Calculated properties

crystal  symmetry  case  theory  defect formation enthalpy ΔH_f [eV]
La2RuSi  R3m  neutral B interstitial, 28-atom cell, from the pure elements  r²SCAN  0.74
Hf₂Co₁₂P₇  No. 174  neutral Co vacancy (site 1 of 4), 42-atom supercell, referenced to the pure elements  PBEsol  1.31